1. tetragonal LuMo<sub>2</sub>Ga<sub>4</sub> (space group I4/mmm): PBEsol superconducting coherence length in the clean limit 1384 nm, λ<sub>ep</sub>⟨(ħω)²⟩ 150 meV², clean-limit London penetration depth 54 nm, logarithmic average phonon frequency ω<sub>log</sub> 16.3 meV
2. tetragonal TlCu<sub>6</sub>S<sub>4</sub> (space group I4/mmm): r2SCAN, from the optical spectrum plasma frequency of the conduction electrons 1.87 eV